Calculated properties

a-InGaZnO4 (cooling rate 270 K/ps), Zn atom (bonded to 5 O; 2.40 Å from the defect) at interstitial H (charge -1; as a hydroxyl; nearest metals Zn at 2.4 Å, Ga at 2.4 Å, Ga at 2.8 Å, Ga at 3.4 Å and Ga at 3.6 Å)
functional: r²SCAN
remark: not checked against measurements; a learned potential made the glass; metals trap two of the electrons, and in HSE06 such forms are almost never as stable as charge +1; includes a lasting rearrangement of the glass; without the cell's charged background, about 0.2 eV higher per unit of positive charge; with the core hole its sign may differ
initial-state Zn 1s binding-energy shift (relative to its element's mean in the defect-free film): -0.37 eV
initial-state Zn 1s binding-energy shift (relative to the same atom without the defect): -0.27 eV